Calculated properties

## interstitial chlorine just below the molybdenum (100) surface, 1.3 Cl atoms/nm², most stable site 2.15 to 4.3 Å deep
r2SCAN+rVV10 on rescaled rev-vdW-DF2 geometries results
remark: the same calculation in rev-vdW-DF2 missed its lab check on pure metals; metastable, as a structure with a displaced host atom lies over 1 eV lower
E_abs of Cl (gas ref. HCl − 0.5 H₂, exothermic negative): 6.66 eV
energy relative to the Cl adatom: 9.11 eV